[PBEsol ΔSCF on r2SCAN+rVV10 geometries] dehydrated a-SiO2 (strained, exposed Si sites, 1.4 free OH nm⁻²), N atom (bonded to 2 H and C, and to Si of the surface) of intact adsorbed aniline, areal coverage of 0.69 per square nanometer (remark: not checked against measurements; one small patch, and a learned potential made the glass; the surface is metastable, as it has a lower form): ΔEB(N 1s) relative to N bound to 2 H and C in aniline vapor = 2.26 eV